First-principles data

crystal, space group, case, functional, remark, result
ordered K1.5Na0.5CrO4, P-3m1, -2% isotropic strain within the (10-10) plane, PBEsol, doubtful, CBM effective mass 3.95 m₀
NaHZnSiO4, P212121, -, PBEsol, -, CBM effective mass 0.44 m₀
Ru2CoPtSi8, R3m, -, PET-OMat-S (machine-learned potential), -, elastic tensor component C44 51.47 GPa
Ni2ReSi, Fm-3m, at the lattice parameters of MnNi2Si, rSCAN, doubtful, magnetization M 0.3 μB/atom